Calculated properties

According to PBEsol, a neutral oxygen vacancy (3-fold site) in hexagonal Ba2H3NO6 in P-62m, no. 189 (24-site supercell, all Δμ = 0 relative to the elemental phases) has a defect formation energy of 1.54 eV.